Computed values

DFT (r2SCAN) gives indium gallium oxide (InGaO₃) (R3c, No. 161) (temperature: 300, carriers: electrons, doping: 19) a longitudinal elastic constant supplied to AMSET of 296 GPa.
strained cells' stresses (r2SCAN) predicts that cadmium zinc oxide (CdZnO₂) (P3m1, No. 156) has a longitudinal elastic constant supplied to AMSET of 153 GPa.
strained cells' stresses (r2SCAN) predicts that lanthanum molybdenum oxide (LaMo₃O₆) (P1̄, No. 2) (temperature: 900, bands: hse06, carriers: electrons, doping: 19) has a longitudinal elastic constant supplied to AMSET of 269 GPa.
strained cells' stresses (r2SCAN) gives indium selenide (In₂Se₃) (R3m, No. 160) (temperature: 600, bands: hse06, carriers: holes, doping: 19) a longitudinal elastic constant supplied to AMSET of 43 GPa.
strained cells' stresses (r2SCAN) predicts that ZnAl₂GeSb₄ (I4̄2m, No. 121) (temperature: 600, bands: hse06, carriers: electrons, doping: 19) has a longitudinal elastic constant supplied to AMSET of 97 GPa.
strained cells' stresses (r2SCAN) gives CdZnSb₃As (P4₁, No. 76) (temperature: 600, bands: hse06, carriers: electrons, doping: 19) a longitudinal elastic constant supplied to AMSET of 72 GPa.
strained cells' stresses (r2SCAN+rVV10) gives rubidium thallium indium selenide (RbTlIn₂Se₄) (I422, No. 97) (temperature: 600, bands: hse06, carriers: electrons, doping: 19) a longitudinal elastic constant supplied to AMSET of 51 GPa.
strained cells' stresses (r2SCAN+rVV10) gives Ge₂SeS (Pmc2₁, No. 26) (temperature: 600, bands: hse06, carriers: holes, doping: 19) a longitudinal elastic constant supplied to AMSET of 59 GPa.